First-principles data

Formula	Symmetry	Method	Result
Au2PdAl	Cmcm	r2SCAN	absorptive part of the interband relative permittivity at 3 eV 10; absorptive part of the interband relative permittivity at 5 eV 6.1
La-Rh-Cu-Zn compound LaRhCuZn	R3m, No. 160	r2SCAN	absorptive part of the interband relative permittivity at 0.5 eV 86; absorptive part of the interband relative permittivity at 0.75 eV 54; absorptive part of the interband relative permittivity at 1 eV 29; absorptive part of the interband relative permittivity at 1.25 eV 22; absorptive part of the interband relative permittivity at 1.5 eV 22; absorptive part of the interband relative permittivity at 2 eV 20